r2SCAN meta-GGA predicts that a Si DB (N_3 back-bonds) with added F near the Si3N4/GaN(1-100) interface (z = 4.5 Å into amorphous Si3N4, with z = 0 at interface 1) (remark: one site in one model; the site was built around H, so may be tight; a lower structure may be missing; not checked against measurements) has a binding energy (positive if bound) relative to interstitial F 4.7 Å into the amorphous Si3N4 (Fermi level at the VBM of GaN) of 2.28 eV, a binding energy (positive if bound) relative to interstitial F 4.7 Å into the amorphous Si3N4 (Fermi level at mid-gap of GaN) of 2.28 eV and a binding energy (positive if bound) relative to interstitial F 4.7 Å into the amorphous Si3N4 (Fermi level at the CBM of GaN) of 2.28 eV.